Computed values

Calculations on the (1 1 0) surface of Zr₃TiRh₄ intermetallic [#123] (11.0 Å film) with TM yield a work function φ of 4.03 eV.

With DFT (r2SCAN), we obtain for the (1 0 0) surface of scandium niobium silicide ScNbSi [#129] (5.8 Å film) a work function φ of 3.66 eV.

With r²SCAN+SOC, we obtain for the (0 0 1) surface of zirconium molybdenum germanide Zr₂MoGe₆ [#21] (20.6 Å film) a work function φ of 3.51 eV.

Calculations on the (1 0 0) surface of strontium ruthenium silver phosphide SrRuAgP [#129] (6.0 Å film) with DFT (LDA) yield a work function φ of 3.99 eV.

Calculations on the (1 1 0) surface of MnRu₅Al₄ intermetallic [#123] (8.4 Å film) with DFT (r2SCAN) yield a work function φ of 4.76 eV.

Calculations on the (0001) surface of MgGa2 [P63/mmc] (3.4 Å film) with mBEEF (remark: doubtful) yield a work function φ of 4.31 eV.

With BLYP, we obtain for the (11-20) surface of NbAu₂ intermetallic [#191] (11.6 Å film) a work function φ of 4.77 eV.

With hybrid DFT (HSE06), we obtain for a (101)-oriented slab of platinum aluminum germanide PtAl₄Ge (about 14 Å thick (on the ordered crystal's own axes), with Ga for the outermost Al) a work function φ of 4.01 eV.

Calculations on the (10-10) surface of hafnium titanium germanide HfTiGe [#189] (18.2 Å film) with r²SCAN+SOC yield a work function φ of 3.86 eV.

Calculations on the (1 0 1) surface of SrRh₂Sn₂ intermetallic [#139] (8.2 Å film) with DFT (PBEsol) yield a work function φ of 4.00 eV.

Calculations on the (1 0 0) surface of titanium silicide Ti₅Si [#65] (5.9 Å film) with vdW-DF-cx yield a work function φ of 3.35 eV.

Calculations on the (1 0 0) surface of Fe₄Pd₅ intermetallic [#139] (8.0 Å film) with optB88-vdW yield a work function φ of 4.58 eV.

Calculations on the (010) surface of Ti3Ir [Immm] (6.6 Å film) with r²SCAN+SOC yield a work function φ of 4.46 eV.

Calculations on the (10-10) surface of ScNiSn [P-62m] (18.5 Å film) with hybrid DFT (HSE06) yield a work function φ of 3.68 eV.

With WC, we obtain for the (0 1 0) surface of lanthanum zirconium niobium nitride LaZrNbN₃ [#11] (9.9 Å film) a work function φ of 2.46 eV.

Calculations on L21 AlFe₂Mn(1 1 0) surface (4.0 Å film) with DFT (PBEsol) (remark: not the ground state) yield a work function φ of 4.73 eV.